Computed values

When the reaction AlCl3(en)* + 3 H* (on O) → Al vacancy holding 3 H + AlCl3(en)(g) (en = ethylenediamine) at a top Al atom (originally bonded to 3 O) on bare alpha-Al₂O₃(0001) (1.37 nm² surface cell) is calculated with HSE06-D3(BJ)//r2SCAN+rVV10 (remark: not checked against measurements; a state may be metastable), the energy required for desorption of the etch product is 3.82 eV. We ran transition-state theory on RPBE with r2SCAN+rVV10's prefactor on a single Au adatom at a B step (with a triangular microfacet) of Re(0001) (remark: the same calculation in r2SCAN+rVV10 missed its lab check on barriers; only a scale, as the barrier is under 3 kT) and found that its hop frequency per pathway on the terrace at 400 °C is 1.1e+11 s⁻¹. We ran r2SCAN on the La_Nb defect in NbB₂ (P6/mmm) and found that its Bader charge on La is 1.17 e, its magnetic moment on the La atom is 0 μB, its relaxation volume ΔV_rel is 13.2 Å3, its shortest lanthanum-boron distance is 2.55 Å and its shortest lanthanum-niobium distance is 3.14 Å. When an O atom (in a molecule with no bond to the surface; bonded to H and C; accepting an H bond from N, donating an H bond to N) of intact adsorbed EtCOOH on NH₂/NH-terminated β-Si₃N₄(0001) with 6.0 NH₂ nm⁻² and 6.0 NH nm⁻² (surface concentration Γ = 0.67 nm⁻²) is calculated with r2SCAN ΔSCF on r2SCAN+rVV10 geometries (remark: its lab check passed, but had no case like this), the binding energy E_b of the oxygen 1s level with respect to the vacuum level of the surface without adsorbates (calibrated to one measured line) is 536.69 eV. We ran PBEsol on rescaled r2SCAN geometries on a suspended (100)-oriented film, 1.24 nm in thickness, of Nb₃Al (Pm3̄n) (9 atomic layers thick, Al/Nb-terminated on both sides, at 300 K, current parallel to the better-conducting in-plane <100> axis) (remark: not checked against measurements; functionals differ widely on its moments) and found that its ballistic conductance per unit width G/W is 8.71 G₀/nm, its G_ballistic/A is 0.551 ×10¹⁵ S/m², its (G_bal/A)/(G_bal/A)_bulk is 0.569 and its σ/σ_bulk in the constant relaxation time approximation with τ = τ_bulk is 0.434. When an In atom (bonded to 6 O; 3.60 Å from the defect) at an O vacancy holding one H (charge -1; as H on metal; the missing O was bonded to 3 In; nearest metals In at 1.4 Å, In at 2.2 Å, In at 2.6 Å, In at 3.6 Å and Ga at 3.8 Å) in amorphous In-Ga-Zn oxide (In:Ga:Zn = 4:1:1) is calculated with r2SCAN (remark: not checked against measurements; a learned potential made the glass; metals trap two of the electrons, and in HSE06 such forms are almost never as stable as charge +1; includes a lasting rearrangement of the glass; without the cell's charged background, about 0.2 eV higher per unit of positive charge; with the core hole its sign may differ), the initial-state In 1s core-level shift (CLS) from the mean In binding energy in the defect-free film is -0.53 eV and the initial-state ΔBE(In 1s) vs. the same atom without the defect is -0.01 eV. We ran DD-r2SCAN + one-dimensional multiphonon theory with HSE06 coupling on Ti on Ga's site in β-Ga2O3 (C2/m) (on the Ga site with 6 O neighbours at a mean 2.00 Å, net spin 0 μB at charge +1 and 1 μB at charge 0) (remark: other routes probably dominate; such values missed their lab check badly, and real capture can be far faster) and found that its electron capture cross section by direct multiphonon emission at room temperature for the defect in charge state +1 is 2.1e-15 cm². We ran harmonic transition-state theory on r2SCAN+rVV10//rev-vdW-DF2 on the TiBr* to Ti* + Br* step over Al-terminated Al₃Ti(110) pre-covered by Al(CH₃) at 5.7 per nm² (surface cell area 1.4 nm²) (remark: the same calculation in rev-vdW-DF2 missed its lab check on clean surfaces' barriers; the layer rearranges into a lower form than its reference; the layer has a lower arrangement that the search missed; the barrier may be too high, as the path starts above the reactants' lowest state; the saddle has no imaginary mode on a rigid slab; counts from the reactant's rearranged layer; the top may be too high, as its layer is in a higher form than the reactant's; the search may have missed a lower arrangement of the layer) and found that its log10 k_f(200 °C) in s⁻¹ is -4.0, its log10 k_f(300 °C) in s⁻¹ is -1.2 and its log10 k_f(400 °C) in s⁻¹ is 0.9. We ran HSE06 on r2SCAN geometries on an O atom (bonded to 3 In and 1 Zn at 1.98 to 2.34 Å) in amorphous In-Zn-O with In:Zn = 2:1 (quenched structure 3, no defects) (remark: such values missed their lab check; a learned potential made the glass) and found that its ¹⁷O quadrupole coupling constant (C_Q) is -2.07 MHz. When wurtzite AlN with Mg on 8.33% of the cation sites and Zr on 8.33% of the cation sites ((0001) film at -2% biaxial strain, one quasi-random Al40Mg4Zr4N48 cell, uniform polarization reversal through the layered hexagonal structure) is calculated with r2SCAN (remark: the same calculation in r2SCAN+rVV10 missed its lab check; real films switch at far lower fields), the theoretical intrinsic coercivity from the steepest slope of the polarization-reversal path, forward is 38.3 MV/cm and the backward-switching intrinsic E_c, from the steepest gradient of the energy–polarization path is 37.8 MV/cm. We ran ωB97M-V/C-PCM//B3LYP-D4 on the wet-chemical oxidation by aqueous AcOOH of the Si-C bond of Si(OH)₂F-CH₂SiH₃, a cluster representing SiC or SiCO (multistep oxidation in 1 M etchant with 3 extra explicit solvent waters) (remark: this method missed its lab check; in ωB97M-V/SMD it lies below a neighboring minimum, so is no barrier from that side) and found that its ΔG at 25 °C from the separated reactants to the first transition state (Si–O bond formation with hydrogen transfer) is 72.5 kJ/mol. When the [SnCl₂(H₂O)] species in an aqueous medium (trig. pyramidal, 2S + 1 = 1) is calculated with ωB97M-V/SMD//B3LYP-D4 with no outer waters, the Wiberg index W_Sn–Cl is 0.70 and the Sn–O(H2O) WBI is 0.30. When an O atom (neighbours Zn at 1.93 Å (which has 4 O), Ga at 2.01 Å (5 O), Ga at 2.09 Å (5 O), In at 2.16 Å (5 O); 2.53 Å from the defect) at an O vacancy holding one H (charge +1; as H on metal; the missing O was bonded to 2 In, 1 Ga and 1 Zn; nearest metals Ga at 2.1 Å, In at 2.2 Å, Zn at 2.3 Å, In at 2.9 Å and Ga at 3.5 Å) in amorphous In-Ga-Zn oxide (In:Ga:Zn = 2:3:1) is calculated with LAK on r2SCAN geometries (remark: such values missed their lab check; a learned potential made the glass), the ¹⁷O quadrupole coupling constant (C_Q) is 1.96 MHz and the asymmetry parameter of the nuclear quadrupole interaction is 0.66. We ran rev-vdW-DF2 on HCOOH* dissociation to CHOH* and O* on the Ir(111) surface with 1.2 preadsorbed EtCp ligands per nm² (surface cell area 1.61 nm²) and found that its d_TS(O-C), breaking bond is 2.06 Å, its modulus of the imaginary harmonic frequency of the transition structure on a rigid slab is 322 cm-1, its q_Bader(ads) at the TS is -0.64 e and its ZPE correction to the forward barrier is -0.03 eV. We ran RPBE//r2SCAN+rVV10 on the reaction Sn (adatom) + Si (top layer) → Sn (top layer) + Si (adatom) (an adatom's exchange into the top layer) on clean Si₀.₅Ge₀.₅(001)-(2×1) surface, pseudomorphically strained to Si (−2.0% strain) (2.36 nm² surface cell) (remark: not checked against measurements; a structure isn't fully relaxed; one random arrangement of the alloy) and found that its barrier height is 1.53 eV and its reverse barrier is 0.88 eV. When the reaction SiH4* → SiH3* + H* on Mo(110) precovered with 2.3 acac per nm² (1.75 nm² cell, acac: acetylacetonate) is calculated with RPBE//rev-vdW-DF2 (remark: not checked against measurements; an adsorbed state may be short-lived; it may split as it lands; the layer has a lower arrangement that the search missed), the energy change of the surface reaction, each species adsorbed on its own is -0.22 eV. We ran rev-vdW-DF2 on r2SCAN+rVV10 geometries on one He atom in amorphous SnO2 (at one cell's lowest site, centred 2.34 Å from the nearest atom of the undisturbed glass, closest contact He to O 2.39 Å) (remark: not checked against measurements; a learned potential made the glass) and found that its E(host + dissolved gas) − E(host) − E(free gas) is 0.33 eV. We ran rev-vdW-DF2 on the AbC CbA-stacked ZrSSe/SnS₂ heterobilayer with ZrSSe on top, ordered S-Zr-Se from the bottom (stacking listed bottom to top, anions in uppercase, layers strained to a common in-plane lattice constant) (remark: not checked against measurements) and found that its electrostatic potential difference (vacuum above minus vacuum below) is -108.6 mV. We ran r2SCAN on cleavage along the (111) plane of GaAs (F4̄3m) (complementary Ga- and As-terminated surfaces, initial interplanar distance 2.46 Å at the cleavage plane) and found that its maximum local magnetic moment at a rigid opening of 1.9 Å is 0.21 μB, its maximum local magnetic moment at a rigid opening of 2.6 Å is 0.25 μB and its maximum local magnetic moment at a rigid opening of 3.6 Å is 0.26 μB. We ran r2SCAN-D4//ωB97X-D3(BJ) on the reactant complex of the gas-phase ligand exchange HfF4 + SiH(CH3)3 → HfHF3 + SiF(CH3)3 (singlet) (remark: not checked against measurements) and found that its enthalpy relative to the separated reactants at 298 K is -33.5 kJ/mol. We ran HSE06-D3(BJ)//r2SCAN+rVV10 on the reaction O-Zr(NMe2)2(OH)* + H2O → O-Zr(NMe2)(OH)2* + HNMe2 (co-reactant's ligand exchange; following O-H* + Zr(NMe2)4 → O-Zr(NMe2)3* + HNMe2 and then O-Zr(NMe2)3* + H2O → O-Zr(NMe2)2(OH)* + HNMe2; the grafted Zr is bonded to one O and one OH of the surface) on (101) surface of α-cristobalite SiO₂ with 4.9 Q³ silanols per nm² (1.63 nm² supercell) and found that its lowest unoccupied eigenvalue of the final-state slab (E_vac = 0, any gas-phase product removed) is -1.16 eV. When polar orthorhombic ZrO₂ (space group 29) with cation-site Sc at 12.5% and compensating O vacancies on 3.12% of the O sublattice ((001) layer under equibiaxial strain of +2%, one Zr₂₈Sc₄O₆₂ special quasi-random cell, domain-wall-free switching with interchange of spacer and polar sublayers) is calculated with PBEsol (remark: not checked against measurements; the polar phase is strongly distorted), the total energy change on polarization reversal with the dopant configuration frozen is 19.3 meV per formula unit and the P_s = ΔP/2 along the c axis is 34.5 μC/cm². We ran BEEF-vdW on rev-vdW-DF2 geometries on an ordered monolayer of the thiol C12H23F3S (R-SH → RS* + H*, R = 12,12,12-trifluorododecyl, H* on a surface anion) on clean AlN(101̄0) (packing density 3.24 molecules/nm², 1 per supercell) (remark: this kind of calculation missed its lab check; such changes were mostly too negative) and found that its work function change upon coating (vacuum level shift, no band bending) is 0.08 eV. When the reaction of the SiGe model cluster GeH₃-SiH₃ with HF₂⁻ and NH₄⁺ in water that breaks the Ge–Si bond (direct reaction with 1 M pre-associated etchant without forming an adduct, 3 extra explicit solvent waters) is calculated with ωB97M-V/C-PCM//B3LYP-D4 (remark: this method missed its lab check; ωB97M-V's barriers for Ge and SiGe are far above those from measured etch rates), the Δ‡G at 25 °C (greatest increase from the reactants or any preceding local minimum) is 170.5 kJ/mol and the log10 of the Eyring rate constant per bond (s⁻¹) at 25 °C and 1 M preassociated etchant is -17.1. When the aqueous cleavage of the Ge-Si bond of Ge(OH)3-SiH3 (a cluster model of SiGe) by OH⁻ with N(CH3)4⁺ (3 further explicit waters, etchant at 1 mol/L, its parts already together, associative path) is calculated with ωB97M-V/SMD//B3LYP-D4 (remark: this method missed its lab check), the ΔG_PC relative to isolated reactants (T = 25 °C) is -33.4 kJ/mol. When an interstitial Rh atom in a-SiOₓ (x = 1.5) (charge -1 e, most stable site in each amorphous cell, cell-averaged) is calculated with r2SCAN (remark: the glass is a bond-switching model), the net magnetic moment (spin) is 0.0 μB. We ran r2SCAN+rVV10 on t-ZrO₂:La (P42/nmc) with 12.5% La on the cation sublattice and 3.12% charge-compensating V_O on the O sublattice (in-plane cell vectors of the polar phase's (111) plane scaled by +2% biaxial strain, own orientation of lowest energy, one special quasi-random Zr₂₈La₄O₆₂ cell) (remark: the tetragonal cell is distorted, and is tetragonal only on average) and found that its average in-plane stress (positive = tensile, negative = compressive) is 4.4 GPa. When a Ga atom (bonded to 4 O; 2.34 Å from the defect) at interstitial H (charge -1; as a hydroxyl; nearest metals Ga at 2.3 Å, Zn at 2.6 Å, Zn at 2.7 Å, Ga at 2.7 Å and Ga at 3.4 Å) in amorphous Ga-Zn oxide (Ga:Zn = 1:5) is calculated with r2SCAN (remark: such values missed their lab check; a learned potential made the glass; metals trap two of the electrons, and in HSE06 such forms are almost never as stable as charge +1), the gallium-71 quadrupolar coupling C_Q is -13.1 MHz and the asymmetry parameter of the nuclear quadrupole interaction is 0.57. When the reaction Ru(tmm)(CO)3* → Ru(CO)3* + tmm* on Ru(0001) precovered with 7.5 CO per nm² (1.59 nm² cell, tmm: trimethylenemethane) is calculated with optB88-vdW//rev-vdW-DF2 (remark: the same calculation in rev-vdW-DF2 missed its lab check on clean surfaces' barriers; a lower path may have been missed; only an estimate, as no saddle converged), the E_TS − E_IS, with the adsorbed reactant as initial state is 1.08 eV and the E_TS relative to the gas-phase reactant is -1.25 eV. We ran r2SCAN+rVV10 on one O atom on free-standing graphene with a six-atom hole (one ring) whose 6 rim atoms are replaced by O (at the transition state for permeation) (remark: the top is that of leaving the landing site, not of the opening itself; changing places with one of the sheet's atoms may be far easier) and found that its distance along the surface normal from the sheet mid-plane is 1.32 Å, its O Bader charge is -0.07 e, its on-site magnetic moment of O within the PAW radius is 1.52 μB, its shortest distance from the guest O to the sheet's O is 2.68 Å, its largest shift in position of a sheet atom is 0.04 Å and its strain energy of the sheet is 0.00 eV. When a short-circuited TiN(111)/ZrO₂(001)/TiN(111) capacitor with a polar Pca2_1 film and Ti-terminated electrodes (8 cation planes thick, rock-salt TiN strained to fit the film, abrupt single-domain model, polarization counted from cubic fluorite, with 1/2 O removed and 1/2 F added for each outermost cation at its top interface) is calculated with r2SCAN+rVV10 (remark: not checked against measurements), the E_up − E_down per unit area is -0.26 J m⁻² and the V_TE at which both polarities are equally favorable in energy (first-order estimate) is 0.27 V. We ran r2SCAN on HSE06 geometries on the Al_Ge–Si_Ge complex in rutile GeO₂ (P4₂/mnm) (0 charge state, S = 1/2, symmetry close to Cs) and found that its sum of Al atomic spin populations is -0.01 electrons, its sum of Ge atomic spin populations is -0.03 electrons, its sum of O atomic spin populations is 1.04 electrons and its sum of Si atomic spin populations is -0.01 electrons.